First-principles data

zinc-blende InAs [F-43m], C on As's site, charge -1, no free-carrier scattering, 1e20 defects/cm³ by HSE06 (partly with r²SCAN force constants) + T-matrix and Boltzmann transport (remark: the same calculation in r2SCAN missed its lab check on dopants that give free carriers; the defect's scattering is probably a little low) -> average phonon-defect scattering rate at 0.5 THz due to force-constant changes only 0.017 ns⁻¹, average phonon-defect scattering rate at 1 THz due to force-constant changes only 0.68 ns⁻¹, average phonon-defect scattering rate at 1.5 THz due to force-constant changes only 15 ns⁻¹, average phonon-defect scattering rate at 2 THz due to force-constant changes only 66 ns⁻¹
rutile germanium dioxide, Sn atom occupying a Ge lattice site, neutral, defect concentration 1 × 10²⁰ cm⁻³ by HSE06 (partly with r²SCAN force constants) + T-matrix and Boltzmann transport (remark: the same calculation in r2SCAN missed its lab check) -> average phonon-defect scattering rate at 1.5 THz due to force-constant changes only 0.084 ns⁻¹, average phonon-defect scattering rate at 2 THz due to force-constant changes only 0.23 ns⁻¹, average phonon-defect scattering rate at 3 THz due to force-constant changes only 1.1 ns⁻¹, average phonon-defect scattering rate at 4 THz due to force-constant changes only 9.6 ns⁻¹, average phonon-defect scattering rate at 6 THz due to force-constant changes only 27 ns⁻¹, average phonon-defect scattering rate at 8 THz due to force-constant changes only 32 ns⁻¹
wurtzite zinc oxide [P63mc], La atom occupying a Zn lattice site, +1 charge state, 1 × 10²⁰ defects per cm³, excluding phonon scattering by free carriers by r²SCAN + T-matrix and Boltzmann transport (remark: this method missed its lab check on dopants that give free carriers; the defect's scattering is probably a little low) -> average phonon-defect scattering rate at 1.5 THz due to force-constant changes only 25 ns⁻¹, average phonon-defect scattering rate at 2 THz due to force-constant changes only 130 ns⁻¹, average phonon-defect scattering rate at 3 THz due to force-constant changes only 58 ns⁻¹, average phonon-defect scattering rate at 4 THz due to force-constant changes only 35 ns⁻¹
beta-Si3N4 [P63/m], Al on Si's site, charge -1, no free-carrier scattering, 1e20 defects/cm³ by HSE06 (partly with r²SCAN force constants) + T-matrix and Boltzmann transport (remark: the same calculation in r2SCAN missed its lab check on dopants that give free carriers; the defect's scattering is probably a little low; this method makes the pure crystal's conductivity far too high) -> average phonon-defect scattering rate at 2 THz due to force-constant changes only 0.099 ns⁻¹, average phonon-defect scattering rate at 3 THz due to force-constant changes only 1.3 ns⁻¹, average phonon-defect scattering rate at 4 THz due to force-constant changes only 2.1 ns⁻¹, average phonon-defect scattering rate at 6 THz due to force-constant changes only 16 ns⁻¹, average phonon-defect scattering rate at 8 THz due to force-constant changes only 51 ns⁻¹, average phonon-defect scattering rate at 12 THz due to force-constant changes only 59 ns⁻¹
zinc blende gallium arsenide, W atom occupying a Ga lattice site, defect conc. 1E20/cm3, q = +1, 2 unpaired e⁻, excl. free-carrier scattering by PBEsol (partly with r²SCAN force constants) + T-matrix and Boltzmann transport (remark: the same calculation in r2SCAN missed its lab check on dopants that give free carriers; the defect's scattering is probably a little low; leaves out scattering by the defect's spin or reorientation) -> average phonon-defect scattering rate at 0.5 THz due to force-constant changes only 0.027 ns⁻¹, average phonon-defect scattering rate at 1 THz due to force-constant changes only 0.68 ns⁻¹, average phonon-defect scattering rate at 1.5 THz due to force-constant changes only 7.6 ns⁻¹, average phonon-defect scattering rate at 2 THz due to force-constant changes only 32 ns⁻¹, average phonon-defect scattering rate at 3 THz due to force-constant changes only 32 ns⁻¹, average phonon-defect scattering rate at 4 THz due to force-constant changes only 9.7 ns⁻¹
indium gallium zinc oxide [R3m], W atom occupying a Ga lattice site, ordered structure, +3 charge state, defect concentration 1×10²⁰ cm⁻³, electron-phonon scattering neglected by r²SCAN + T-matrix and Boltzmann transport (remark: this method missed its lab check on dopants that give free carriers; the defect's scattering is probably a little low; the real, disordered material conducts heat much less well) -> average phonon-defect scattering rate at 0.5 THz due to force-constant changes only 0.025 ns⁻¹, average phonon-defect scattering rate at 1 THz due to force-constant changes only 0.35 ns⁻¹, average phonon-defect scattering rate at 1.5 THz due to force-constant changes only 1.8 ns⁻¹, average phonon-defect scattering rate at 2 THz due to force-constant changes only 8.2 ns⁻¹, average phonon-defect scattering rate at 3 THz due to force-constant changes only 71 ns⁻¹, average phonon-defect scattering rate at 4 THz due to force-constant changes only 90 ns⁻¹
wurtzite gallium nitride [P63mc], As atom occupying a N lattice site, net charge +1, 1 unpaired e⁻, 1E20 defects/cc, free-carrier scattering omitted by r²SCAN + T-matrix and Boltzmann transport (remark: this method missed its lab check on dopants that give free carriers; the defect's scattering is probably a little low; leaves out scattering by the defect's spin or reorientation; rough, as its electronic state depends on the k-points; sensitive to a small gap between the defect's levels) -> average phonon-defect scattering rate at 1 THz due to force-constant changes only 0.30 ns⁻¹, average phonon-defect scattering rate at 1.5 THz due to force-constant changes only 1.6 ns⁻¹, average phonon-defect scattering rate at 2 THz due to force-constant changes only 5.9 ns⁻¹, average phonon-defect scattering rate at 3 THz due to force-constant changes only 44 ns⁻¹, average phonon-defect scattering rate at 4 THz due to force-constant changes only 130 ns⁻¹, average phonon-defect scattering rate at 6 THz due to force-constant changes only 71 ns⁻¹
β-gallium oxide, F atom occupying an O lattice site, O site, CN = 3, incl. 2 Ga_oct, q = +1, N_def = 1×10^20 cm^-3, free-carrier scattering omitted by r²SCAN + T-matrix and Boltzmann transport (remark: this method missed its lab check on dopants that give free carriers; the defect's scattering is probably a little low; the longest shear waves are probably too slow) -> average phonon-defect scattering rate at 1 THz due to force-constant changes only 0.074 ns⁻¹
BN [F-43m], W on B's site, charge +1, 2 unpaired electrons, no free-carrier scattering, 1e20 defects/cm³ by PBEsol (partly with r²SCAN force constants) + T-matrix and Boltzmann transport (remark: the same calculation in r2SCAN missed its lab check on dopants that give free carriers; the defect's scattering is probably a little low; leaves out scattering by the defect's spin or reorientation; from a small supercell, whose images affect the defect strongly) -> average phonon-defect scattering rate at 3 THz due to force-constant changes only 0.73 ns⁻¹, average phonon-defect scattering rate at 4 THz due to force-constant changes only 2.7 ns⁻¹, average phonon-defect scattering rate at 6 THz due to force-constant changes only 27 ns⁻¹, average phonon-defect scattering rate at 8 THz due to force-constant changes only 320 ns⁻¹, average phonon-defect scattering rate at 12 THz due to force-constant changes only 150 ns⁻¹, average phonon-defect scattering rate at 16 THz due to force-constant changes only 130 ns⁻¹
cubic diamond (carbon), substitutional Sb atom, +1 charge state, 1 × 10²⁰ defects per cm³, excluding phonon scattering by free carriers by HSE06 (partly with r²SCAN force constants) + T-matrix and Boltzmann transport (remark: the same calculation in r2SCAN missed its lab check on dopants that give free carriers; from a small supercell, whose images affect the defect strongly) -> average phonon-defect scattering rate at 4 THz due to force-constant changes only 0.18 ns⁻¹, average phonon-defect scattering rate at 6 THz due to force-constant changes only 0.97 ns⁻¹, average phonon-defect scattering rate at 8 THz due to force-constant changes only 3.5 ns⁻¹, average phonon-defect scattering rate at 12 THz due to force-constant changes only 28 ns⁻¹, average phonon-defect scattering rate at 16 THz due to force-constant changes only 160 ns⁻¹, average phonon-defect scattering rate at 24 THz due to force-constant changes only 96 ns⁻¹
bixbyite In2O3 [Ia-3], Ni on In's site, S6-symmetric In site, charge +1, no free-carrier scattering, 1e20 defects/cm³ by HSE06 (partly with r²SCAN force constants) + T-matrix and Boltzmann transport (remark: the same calculation in r2SCAN missed its lab check on dopants that give free carriers; the defect's scattering is probably a little low; the change in the bonds probably reaches beyond the atoms calculated) -> average phonon-defect scattering rate at 0.5 THz due to force-constant changes only 0.017 ns⁻¹, average phonon-defect scattering rate at 1 THz due to force-constant changes only 0.23 ns⁻¹, average phonon-defect scattering rate at 1.5 THz due to force-constant changes only 1.0 ns⁻¹, average phonon-defect scattering rate at 2 THz due to force-constant changes only 3.2 ns⁻¹, average phonon-defect scattering rate at 3 THz due to force-constant changes only 25 ns⁻¹, average phonon-defect scattering rate at 4 THz due to force-constant changes only 47 ns⁻¹
diamond cubic silicon [Fd-3m], substitutional W atom, charge state 0, 2 unpaired spins, defect concentration 1e20 cm⁻³ by r²SCAN + T-matrix and Boltzmann transport (remark: this method missed its lab check; leaves out scattering by the defect's spin or reorientation) -> average phonon-defect scattering rate at 1 THz due to force-constant changes only 0.099 ns⁻¹, average phonon-defect scattering rate at 1.5 THz due to force-constant changes only 0.53 ns⁻¹, average phonon-defect scattering rate at 2 THz due to force-constant changes only 1.9 ns⁻¹, average phonon-defect scattering rate at 3 THz due to force-constant changes only 17 ns⁻¹, average phonon-defect scattering rate at 4 THz due to force-constant changes only 120 ns⁻¹, average phonon-defect scattering rate at 6 THz due to force-constant changes only 81 ns⁻¹
wurtzite AlN [P63mc], Li on Al's site, charge -2, no free-carrier scattering, 1e20 defects/cm³ by r²SCAN + T-matrix and Boltzmann transport (remark: this method missed its lab check on dopants that give free carriers; the defect's scattering is probably a little low) -> average phonon-defect scattering rate at 2 THz due to force-constant changes only 0.25 ns⁻¹, average phonon-defect scattering rate at 3 THz due to force-constant changes only 1.4 ns⁻¹, average phonon-defect scattering rate at 4 THz due to force-constant changes only 5.0 ns⁻¹, average phonon-defect scattering rate at 6 THz due to force-constant changes only 100 ns⁻¹, average phonon-defect scattering rate at 8 THz due to force-constant changes only 130 ns⁻¹, average phonon-defect scattering rate at 12 THz due to force-constant changes only 150 ns⁻¹
monoclinic hafnium oxide [P21/c], Ni interstitial, +2 charge state, 1 × 10²⁰ defects per cm³, excluding phonon scattering by free carriers by HSE06 (partly with r²SCAN force constants) + T-matrix and Boltzmann transport (remark: the same calculation in r2SCAN missed its lab check on dopants that give free carriers; the defect's scattering is probably a little low; the host's anharmonic force constants fit less well than usual) -> average phonon-defect scattering rate at 1.5 THz due to force-constant changes only 3.0 ns⁻¹, average phonon-defect scattering rate at 2 THz due to force-constant changes only 7.8 ns⁻¹, average phonon-defect scattering rate at 3 THz due to force-constant changes only 33 ns⁻¹, average phonon-defect scattering rate at 4 THz due to force-constant changes only 65 ns⁻¹, average phonon-defect scattering rate at 6 THz due to force-constant changes only 110 ns⁻¹, average phonon-defect scattering rate at 8 THz due to force-constant changes only 95 ns⁻¹
α-alumina, P atom occupying an O lattice site, q = +5, P relaxed off-site to a vacancy–interstitial-like geometry, no electron–phonon scattering, defect density 1e20 cm⁻³ by PBEsol (partly with r²SCAN force constants) + T-matrix and Boltzmann transport (remark: the same calculation in r2SCAN missed its lab check on dopants that give free carriers; the defect's scattering is probably a little low) -> average phonon-defect scattering rate at 2 THz due to force-constant changes only 5.5 ns⁻¹, average phonon-defect scattering rate at 3 THz due to force-constant changes only 36 ns⁻¹, average phonon-defect scattering rate at 4 THz due to force-constant changes only 290 ns⁻¹, average phonon-defect scattering rate at 6 THz due to force-constant changes only 350 ns⁻¹, average phonon-defect scattering rate at 8 THz due to force-constant changes only 320 ns⁻¹, average phonon-defect scattering rate at 12 THz due to force-constant changes only 320 ns⁻¹
magnesium oxide [Fm-3m], Al interstitial, +3 charge state, 1 × 10²⁰ defects per cm³, excluding phonon scattering by free carriers by PBEsol (partly with r²SCAN force constants) + T-matrix and Boltzmann transport (remark: the same calculation in r2SCAN missed its lab check on dopants that give free carriers; the defect's scattering is probably a little low) -> average phonon-defect scattering rate at 2 THz due to force-constant changes only 110 ns⁻¹, average phonon-defect scattering rate at 3 THz due to force-constant changes only 430 ns⁻¹, average phonon-defect scattering rate at 4 THz due to force-constant changes only 470 ns⁻¹, average phonon-defect scattering rate at 6 THz due to force-constant changes only 250 ns⁻¹, average phonon-defect scattering rate at 8 THz due to force-constant changes only 270 ns⁻¹, average phonon-defect scattering rate at 12 THz due to force-constant changes only 350 ns⁻¹
3C-silicon carbide, Ta interstitial, +3 charge state, 1 × 10²⁰ defects per cm³, excluding phonon scattering by free carriers by r²SCAN + T-matrix and Boltzmann transport (remark: this method missed its lab check on dopants that give free carriers; the defect's scattering is probably a little low) -> average phonon-defect scattering rate at 2 THz due to force-constant changes only 1.7 ns⁻¹, average phonon-defect scattering rate at 3 THz due to force-constant changes only 27 ns⁻¹, average phonon-defect scattering rate at 4 THz due to force-constant changes only 260 ns⁻¹, average phonon-defect scattering rate at 6 THz due to force-constant changes only 43 ns⁻¹, average phonon-defect scattering rate at 8 THz due to force-constant changes only 180 ns⁻¹, average phonon-defect scattering rate at 12 THz due to force-constant changes only 180 ns⁻¹
cubic gallium antimonide, Ge atom occupying a Sb lattice site, -1 charge state, 1 × 10²⁰ defects per cm³, excluding phonon scattering by free carriers by PBEsol (partly with r²SCAN force constants) + T-matrix and Boltzmann transport (remark: the same calculation in r2SCAN missed its lab check on dopants that give free carriers; the defect's scattering is probably a little low; the host's gap nearly or wholly closes in this functional) -> average phonon-defect scattering rate at 0.5 THz due to force-constant changes only 0.0020 ns⁻¹, average phonon-defect scattering rate at 1 THz due to force-constant changes only 0.15 ns⁻¹, average phonon-defect scattering rate at 1.5 THz due to force-constant changes only 4.9 ns⁻¹, average phonon-defect scattering rate at 2 THz due to force-constant changes only 2.4 ns⁻¹, average phonon-defect scattering rate at 3 THz due to force-constant changes only 0.51 ns⁻¹
wurtzite BeO [P63mc], Zn on Be's site, charge -2, no free-carrier scattering, 1e20 defects/cm³ by r²SCAN + T-matrix and Boltzmann transport (remark: this method missed its lab check on dopants that give free carriers; the defect's scattering is probably a little low) -> average phonon-defect scattering rate at 3 THz due to force-constant changes only 3.8 ns⁻¹, average phonon-defect scattering rate at 4 THz due to force-constant changes only 18 ns⁻¹, average phonon-defect scattering rate at 6 THz due to force-constant changes only 220 ns⁻¹, average phonon-defect scattering rate at 8 THz due to force-constant changes only 190 ns⁻¹, average phonon-defect scattering rate at 12 THz due to force-constant changes only 190 ns⁻¹, average phonon-defect scattering rate at 16 THz due to force-constant changes only 260 ns⁻¹
zinc blende Ge0.5Si0.5, Al interstitial, ordered structure, +1 charge state, defect concentration 1×10²⁰ cm⁻³, electron-phonon scattering neglected by PBEsol (partly with r²SCAN force constants) + T-matrix and Boltzmann transport (remark: the same calculation in r2SCAN missed its lab check on dopants that give free carriers; from a small supercell, whose images affect the defect strongly; the real, disordered material conducts heat much less well) -> average phonon-defect scattering rate at 0.5 THz due to force-constant changes only 0.0090 ns⁻¹, average phonon-defect scattering rate at 1 THz due to force-constant changes only 0.14 ns⁻¹, average phonon-defect scattering rate at 1.5 THz due to force-constant changes only 0.92 ns⁻¹, average phonon-defect scattering rate at 2 THz due to force-constant changes only 11 ns⁻¹, average phonon-defect scattering rate at 3 THz due to force-constant changes only 55 ns⁻¹, average phonon-defect scattering rate at 4 THz due to force-constant changes only 43 ns⁻¹
zinc blende indium phosphide, Ni interstitial, neutral, defect concentration 1 × 10²⁰ cm⁻³ by r²SCAN + T-matrix and Boltzmann transport (remark: this method missed its lab check) -> average phonon-defect scattering rate at 0.5 THz due to force-constant changes only 0.023 ns⁻¹, average phonon-defect scattering rate at 1 THz due to force-constant changes only 0.84 ns⁻¹, average phonon-defect scattering rate at 1.5 THz due to force-constant changes only 24 ns⁻¹, average phonon-defect scattering rate at 2 THz due to force-constant changes only 56 ns⁻¹, average phonon-defect scattering rate at 3 THz due to force-constant changes only 33 ns⁻¹
rutile tin dioxide [P42/mnm], Er atom occupying a Sn lattice site, -1 charge state, 1 × 10²⁰ defects per cm³, excluding phonon scattering by free carriers by r²SCAN + T-matrix and Boltzmann transport (remark: this method missed its lab check on dopants that give free carriers; the defect's scattering is probably a little low) -> average phonon-defect scattering rate at 1.5 THz due to force-constant changes only 0.50 ns⁻¹, average phonon-defect scattering rate at 2 THz due to force-constant changes only 7.3 ns⁻¹, average phonon-defect scattering rate at 3 THz due to force-constant changes only 37 ns⁻¹, average phonon-defect scattering rate at 4 THz due to force-constant changes only 33 ns⁻¹, average phonon-defect scattering rate at 6 THz due to force-constant changes only 45 ns⁻¹, average phonon-defect scattering rate at 8 THz due to force-constant changes only 53 ns⁻¹
cubic gallium phosphide, vanadium atom occupying a Ga lattice site, charge state 0, 2 unpaired spins, defect concentration 1e20 cm⁻³ by PBEsol (partly with r²SCAN force constants) + T-matrix and Boltzmann transport (remark: the same calculation in r2SCAN missed its lab check; leaves out scattering by the defect's spin or reorientation; from a small supercell, whose images affect the defect strongly) -> average phonon-defect scattering rate at 0.5 THz due to force-constant changes only 0.011 ns⁻¹, average phonon-defect scattering rate at 1 THz due to force-constant changes only 0.21 ns⁻¹, average phonon-defect scattering rate at 1.5 THz due to force-constant changes only 1.4 ns⁻¹, average phonon-defect scattering rate at 2 THz due to force-constant changes only 6.8 ns⁻¹, average phonon-defect scattering rate at 3 THz due to force-constant changes only 27 ns⁻¹
zinc blende aluminum phosphide, Co atom occupying an Al lattice site, defect conc. 1E20/cm3, q = -1, 3 unpaired e⁻, excl. free-carrier scattering by HSE06 (partly with r²SCAN force constants) + T-matrix and Boltzmann transport (remark: the same calculation in r2SCAN missed its lab check on dopants that give free carriers; the defect's scattering is probably a little low; leaves out scattering by the defect's spin or reorientation) -> average phonon-defect scattering rate at 1 THz due to force-constant changes only 0.029 ns⁻¹, average phonon-defect scattering rate at 1.5 THz due to force-constant changes only 0.15 ns⁻¹, average phonon-defect scattering rate at 2 THz due to force-constant changes only 0.50 ns⁻¹, average phonon-defect scattering rate at 3 THz due to force-constant changes only 3.1 ns⁻¹, average phonon-defect scattering rate at 4 THz due to force-constant changes only 9.8 ns⁻¹, average phonon-defect scattering rate at 6 THz due to force-constant changes only 17 ns⁻¹
zinc blende aluminum arsenide, Ga atom occupying an Al lattice site, neutral, defect concentration 1 × 10²⁰ cm⁻³ by PBEsol (partly with r²SCAN force constants) + T-matrix and Boltzmann transport (remark: the same calculation in r2SCAN missed its lab check) -> average phonon-defect scattering rate at 0.5 THz due to force-constant changes only 0.00026 ns⁻¹, average phonon-defect scattering rate at 1 THz due to force-constant changes only 0.0056 ns⁻¹, average phonon-defect scattering rate at 1.5 THz due to force-constant changes only 0.041 ns⁻¹, average phonon-defect scattering rate at 2 THz due to force-constant changes only 0.25 ns⁻¹, average phonon-defect scattering rate at 3 THz due to force-constant changes only 1.8 ns⁻¹, average phonon-defect scattering rate at 4 THz due to force-constant changes only 0.81 ns⁻¹
monoclinic zirconia [P21/c], Ga atom occupying a Zr lattice site, -1 charge state, 1 × 10²⁰ defects per cm³, excluding phonon scattering by free carriers by HSE06 (partly with r²SCAN force constants) + T-matrix and Boltzmann transport (remark: the same calculation in r2SCAN missed its lab check on dopants that give free carriers; the defect's scattering is probably a little low; the host's anharmonic force constants fit less well than usual) -> average phonon-defect scattering rate at 1.5 THz due to force-constant changes only 2.1 ns⁻¹, average phonon-defect scattering rate at 2 THz due to force-constant changes only 9.5 ns⁻¹, average phonon-defect scattering rate at 3 THz due to force-constant changes only 98 ns⁻¹, average phonon-defect scattering rate at 4 THz due to force-constant changes only 110 ns⁻¹, average phonon-defect scattering rate at 6 THz due to force-constant changes only 88 ns⁻¹, average phonon-defect scattering rate at 8 THz due to force-constant changes only 120 ns⁻¹
cubic boron arsenide [F-43m], Sn atom occupying a B lattice site, +1 charge state, 1 × 10²⁰ defects per cm³, excluding phonon scattering by free carriers by HSE06 (partly with r²SCAN force constants) + T-matrix and Boltzmann transport (remark: the same calculation in r2SCAN missed its lab check on dopants that give free carriers; from a small supercell, whose images affect the defect strongly) -> average phonon-defect scattering rate at 1.5 THz due to force-constant changes only 0.14 ns⁻¹, average phonon-defect scattering rate at 2 THz due to force-constant changes only 0.50 ns⁻¹, average phonon-defect scattering rate at 3 THz due to force-constant changes only 4.2 ns⁻¹, average phonon-defect scattering rate at 4 THz due to force-constant changes only 61 ns⁻¹, average phonon-defect scattering rate at 6 THz due to force-constant changes only 62 ns⁻¹, average phonon-defect scattering rate at 8 THz due to force-constant changes only 31 ns⁻¹
wurtzite indium nitride [P63mc], P atom occupying a N lattice site, neutral, defect concentration 1 × 10²⁰ cm⁻³ by PBEsol (partly with r²SCAN force constants) + T-matrix and Boltzmann transport (remark: the same calculation in r2SCAN missed its lab check; the host's gap nearly or wholly closes in this functional) -> average phonon-defect scattering rate at 0.5 THz due to force-constant changes only 0.012 ns⁻¹, average phonon-defect scattering rate at 1 THz due to force-constant changes only 0.29 ns⁻¹, average phonon-defect scattering rate at 1.5 THz due to force-constant changes only 3.0 ns⁻¹, average phonon-defect scattering rate at 2 THz due to force-constant changes only 38 ns⁻¹, average phonon-defect scattering rate at 3 THz due to force-constant changes only 44 ns⁻¹, average phonon-defect scattering rate at 4 THz due to force-constant changes only 32 ns⁻¹
zinc blende boron phosphide, La atom occupying a B lattice site, neutral charge state, relaxed off-site La, defect density 1e20 cm^-3 by HSE06 (partly with r²SCAN force constants) + T-matrix and Boltzmann transport (remark: the same calculation in r2SCAN missed its lab check; from a small supercell, whose images affect the defect strongly; rough, as an atom is too loosely held to be harmonic; the force constants are rough) -> average phonon-defect scattering rate at 1.5 THz due to force-constant changes only 1.1 ns⁻¹, average phonon-defect scattering rate at 2 THz due to force-constant changes only 14 ns⁻¹, average phonon-defect scattering rate at 3 THz due to force-constant changes only 100 ns⁻¹, average phonon-defect scattering rate at 4 THz due to force-constant changes only 37 ns⁻¹, average phonon-defect scattering rate at 6 THz due to force-constant changes only 120 ns⁻¹, average phonon-defect scattering rate at 8 THz due to force-constant changes only 150 ns⁻¹